DFT results

CCSD(T)//ωB97X-D3(BJ) predicts that the electron-induced dipolar dissociation of gaseous InCl2(OH) into Cl⁻ and InCl(OH)⁺ (remark: not checked against measurements) has a reaction threshold energy from thermochemistry at 0 K of 8.13 eV.
ωB97M-V//ωB97X-D3(BJ) predicts that the gas-phase dissociative electron attachment e⁻ + Ca(allyl)2 → Ca(allyl) + allyl⁻ (remark: not checked against measurements) has a reaction threshold energy from thermochemistry at 0 K of 2.14 eV.
PBE0-D3(BJ)//ωB97X-D3(BJ) gives dissociative electron ionisation of an isolated MoH(CO)5 molecule into MoH(CO)4⁺, neutral CO and 2 outgoing electrons (remark: not checked against measurements) a reaction threshold energy from thermochemistry at 0 K of 8.88 eV.
ωB97M-V//ωB97X-D3(BJ) predicts that the gas-phase dissociative electron attachment e⁻ + GeH3Et → GeH3⁻ + C2H5 (remark: not checked against measurements) has a reaction threshold energy from thermochemistry at 0 K of 1.51 eV.
PBE0-D3(BJ)//ωB97X-D3(BJ) predicts that the gas-phase ion-pair formation e⁻ + ZrCl4(SMe2) → ZrCl3(SMe2)⁺ + Cl⁻ + e⁻ (remark: not checked against measurements) has a reaction threshold energy from thermochemistry at 0 K of 7.25 eV.
CCSD(T)//ωB97X-D3(BJ) gives dissociative attachment (e + RhCl → Rh⁻ + Cl, gas phase) (remark: not checked against measurements; an atom's spin-orbit lowering may be too small) a reaction threshold energy from thermochemistry at 0 K of 2.33 eV.
ωB97M-V//ωB97X-D3(BJ) gives the gas-phase dissociative ionization e⁻ + ZnMeI → ZnI⁺ + CH3 + 2 e⁻ (remark: not checked against measurements) a reaction threshold energy from thermochemistry at 0 K of 11.37 eV.
r2SCAN-D4//ωB97X-D3(BJ) gives the gas-phase electron–SOF collision process yielding the SF⁺ fragment ion, a neutral O atom and 2 free electrons (remark: not checked against measurements) a reaction threshold energy from thermochemistry at 0 K of 15.63 eV.
ωB97M-V//ωB97X-D3(BJ) predicts that the gas-phase ion-pair formation e⁻ + SiCl3(OMe) → SiCl2(OMe)⁺ + Cl⁻ + e⁻ (remark: not checked against measurements) has a reaction threshold energy from thermochemistry at 0 K of 8.45 eV.
PBE0-D3(BJ)//ωB97X-D3(BJ) predicts that the gas-phase reaction e + W(CO)2(PH3) → CO⁺ + W(CO)(PH3) + 2e (remark: not checked against measurements) has a reaction threshold energy from thermochemistry at 0 K of 16.91 eV.
B2GP-PLYP-D3(BJ)//ωB97X-D3(BJ) predicts that the gas-phase dissociative ionization e⁻ + Ru(C6H6)(cod) → Ru(C6H6) + cod⁺ + 2 e⁻ (cod: 1,5-cyclooctadiene) (remark: not checked against measurements; the double hybrid and the other functionals disagree) has a reaction threshold energy from thermochemistry at 0 K of 12.70 eV.
r2SCAN-D4//ωB97X-D3(BJ) predicts that the gas-phase electron–SnCl3I collision process yielding the SnCl3⁺ fragment ion, a neutral I atom and 2 free electrons (remark: not checked against measurements) has a reaction threshold energy from thermochemistry at 0 K of 11.11 eV.
ωB97M-V//ωB97X-D3(BJ) predicts that the gas-phase DEA pathway from CF3CH2OCF2CHF2 to the fragment anion CF3⁻ and its neutral counterpart CHF2CF2OCH2 (parent molecule: 1,1,2,2-tetrafluoroethyl 2,2,2-trifluoroethyl ether) (remark: not checked against measurements) has a reaction threshold energy from thermochemistry at 0 K of 2.30 eV.
r2SCAN-D4//ωB97X-D3(BJ) predicts that the gas-phase dissociative electron attachment e⁻ + SiCl2(OiPr) → SiCl(OiPr)⁻ + Cl (remark: not checked against measurements) has a reaction threshold energy from thermochemistry at 0 K of 2.42 eV.
ωB97M-V//ωB97X-D3(BJ) gives the gas-phase ion-pair formation e⁻ + BaH2 → BaH⁺ + H⁻ + e⁻ (remark: not checked against measurements) a reaction threshold energy from thermochemistry at 0 K of 6.45 eV.
r2SCAN-D4//ωB97X-D3(BJ) gives the gas-phase ion-pair formation e⁻ + Ir(Me-amd)(CO) → Ir(CO)⁺ + Me-amd⁻ + e⁻ (Me-amd: N,N'-dimethylacetamidinato) (remark: not checked against measurements) a reaction threshold energy from thermochemistry at 0 K of 10.65 eV.